Simulation summary

[PBE+U] TiSiO4 (space group Pmn21): electron effective mass = 1.19 m_e
[DFT (PBEsol)] potassium aluminum indium telluride K2AlInTe4 (space group I-42m): electron effective mass = 0.31 m_e
[vdW-DF] NaLiI6O16 (space group P-4): electron effective mass = 1.10 m_e
[DFT-LDA] Sn2AsBr (space group Pmn21) (remark: doubtful: the gap is so narrow that the bands may be inverted): electron effective mass = 0.20 m_e
[DFT-LDA] lead titanium tin oxide Pb2TiSnO6 (space group Amm2): electron effective mass = 0.42 m_e
[PBE+D3(BJ)] 2H-SnS2, ultrathin sheet, 4L: electron effective mass = 0.39 m_e
[r2SCAN meta-GGA] SnGeSi4 (space group Imm2) (remark: doubtful): electron effective mass = 0.27 m_e
[vdW-DF2] Sc2InGaSi4O14 (space group C2): electron effective mass = 0.61 m_e
[DFT (PBEsol)] ordered Sn0.5Si0.5O2 (space group Pmn2_1): electron effective mass = 0.29 m_e
[rev-vdW-DF2] ordered W0.5Mo0.5O3 (space group Pmn2_1): electron effective mass = 0.77 m_e
[DFT (PBEsol)] YSiGeTaO8 (space group I-4) (remark: doubtful): electron effective mass = 2.09 m_e
[r2SCAN+D3(BJ)-ATM] niobium molybdenum rhenium sulfide NbMoReS6 (space group Cm), ultrathin sheet, 3L: electron effective mass = 0.68 m_e
[revPBE] HgZn3Te2Se2 (space group Cm): electron effective mass = 0.06 m_e
[DFT (PBEsol)] Ca4Cl5F3 (space group P-43m): electron effective mass = 0.61 m_e
[r2SCAN meta-GGA] lanthanum lutetium oxide LaLuO3 (space group P2_1/m): electron effective mass = 1.31 m_e
[DFT (PBE)] Na2Li2TaNb3O12 (space group R3): electron effective mass = 1.29 m_e
[GLLB-SC] gamma-GaSe (space group R3m), sheet, 3 layers: electron effective mass = 0.15 m_e
[PBEsol+D3(BJ)] MgGeBr6 (space group R3), ultrathin sheet, number of layers: 1 (remark: doubtful): electron effective mass = 1.82 m_e
[PBE+D3] Al3P2As (space group Imm2) (remark: doubtful): electron effective mass = 0.32 m_e
[r2SCAN meta-GGA] LuScSi2O7 (space group C2): electron effective mass = 2.14 m_e
[DFT (PBEsol)] CsKBr2 (space group R-3m): electron effective mass = 0.38 m_e
[r2SCAN+D3(BJ)] SeS2 (space group C2) (remark: doubtful: it relaxed to a cell whose proportions differ from the given one's by over 8%): electron effective mass = 0.87 m_e
[DFT (PBE)] ScInGe2O7 (space group C2): electron effective mass = 0.36 m_e
[optB86b-vdW] MoSeS (space group C2/m) (remark: doubtful): electron effective mass = 0.56 m_e
[DFT (PBEsol)] Cd4ZnSeS4 (space group Cm): electron effective mass = 0.11 m_e
[DFT (PBE)] 2H-WSSe (space group P63mc), sheet, 1 layer (remark: doubtful): electron effective mass = 0.67 m_e
[LDA (VWN)] ScIn2AlO6 (space group R3): electron effective mass = 0.33 m_e
[DFT (PBE)] scandium gallium aluminum oxide Sc2GaAlO6 (space group R3): electron effective mass = 0.61 m_e
[DFT (PBEsol)] gallium aluminum indium oxide Ga2AlInO6 (space group R3): electron effective mass = 0.25 m_e
[r2SCAN meta-GGA] magnesium cadmium telluride MgCd2Te3 (space group Cm): electron effective mass = 0.13 m_e
[DFT (PBE)] indium gallium aluminum oxide In2GaAlO6 (space group Cm): electron effective mass = 0.22 m_e
[DFT (PBE)] Mg6P3Br2Cl (space group R32): electron effective mass = 0.23 m_e